Simulation summary

Task: estimate the PBEsol ΔSCF on r²SCAN+rVV10 geometries result for a C atom (in C6H20HfLaN3O2; bonded to 3 H, N and La) of the adsorbed product of the step La-O-H* + Hf(NMe2)4 → La-O-Hf(NMe2)3* + HNMe2 (earlier: LaCp3 binds at O-H and loses Cp as CpH, then H2O replaces the grafted group's Cp with OH, releasing CpH (twice)) on α-cristobalite SiO2(101) with 4.9 single silanols per nm² (coverage 0.61 per nm²) (remark: not checked against measurements; the product may have lower forms; less sure, as electrons probably drifted into a level that the hole pulls down).
Answer: C 1s CLS referenced to C bonded to 3 H and N in free Hf(NMe2)4, average of 8 like atoms 0.76 eV